Simulation summary

Zn3O2Se (P42/mnm) | r2SCAN+rVV10 | net magnetic moment μ 0.00 Bohr magnetons per atom
RuCr2BaO6 (P-1) | r2SCAN+U (remark: the magnetic order is undecided) | net magnetic moment μ 0.40 Bohr magnetons per atom